First-principles data

Os + Ir system (two neutral atoms in free space), most stable electronic state found, E = 0 for the dissociated atoms by scalar-relativistic LDA (remark: not checked against measurements; lacks spin-orbit coupling, which matters here) => potential energy of interaction with the atoms 1.8 Å apart -3.201 eV, potential energy of interaction with the atoms 2 Å apart -5.916 eV
homonuclear pair of neutral lutetium atoms in isolation, most stable electronic state found, E = 0 for the dissociated atoms by scalar-relativistic LDA (remark: not checked against measurements) => potential energy of interaction with the atoms 1.5 Å apart 23.66 eV, potential energy of interaction with the atoms 1.6 Å apart 15.06 eV, potential energy of interaction with the atoms 1.8 Å apart 5.844 eV, potential energy of interaction with the atoms 2 Å apart 1.850 eV, potential energy of interaction with the atoms 2.2 Å apart 0.115 eV, potential energy of interaction with the atoms 2.4 Å apart -0.991 eV
Hf + Tl system (two neutral atoms in free space), most stable electronic state found, E = 0 for the dissociated atoms by scalar-relativistic LDA (remark: not checked against measurements; lacks spin-orbit coupling, which matters here) => potential energy of interaction with the atoms 1.2 Å apart 131.9 eV, potential energy of interaction with the atoms 1.3 Å apart 86.52 eV, potential energy of interaction with the atoms 1.4 Å apart 57.30 eV, potential energy of interaction with the atoms 1.5 Å apart 38.20 eV, potential energy of interaction with the atoms 1.6 Å apart 25.04 eV, potential energy of interaction with the atoms 1.8 Å apart 10.06 eV
Tc + Re system (two neutral atoms in free space), most stable electronic state found, E = 0 for the dissociated atoms by scalar-relativistic r2SCAN (remark: not checked against measurements; r2SCAN's free Tc atom has a configuration that isn't the lowest in CCSD(T); lacks spin-orbit coupling, which matters here) => potential energy of interaction with the atoms 1.1 Å apart 132.0 eV, potential energy of interaction with the atoms 1.2 Å apart 77.77 eV, potential energy of interaction with the atoms 1.3 Å apart 44.30 eV, potential energy of interaction with the atoms 1.4 Å apart 23.86 eV, potential energy of interaction with the atoms 1.5 Å apart 11.56 eV, potential energy of interaction with the atoms 1.6 Å apart 4.338 eV